At the TASK level, SnPbGe4S2Te4 in Cm shows a hole mass (harmonic mean over directions) of 0.100 m_e.
According to rev-vdW-DF2, BiBr₄CdCl₂In in #5 has a hole mass (harmonic mean over directions) of 0.896 m_e and a highest zone-centre vibration of the computed cell of 190.9 cm⁻¹.
According to DFT (LDA), Al₄As₂PSb in #160 has a hole mass (harmonic mean over directions) of 0.264 m_e.
At the DFT-r2SCAN level, CsRbK2ZnP2 in R3m shows a hole mass (harmonic mean over directions) of 1.617 m_e.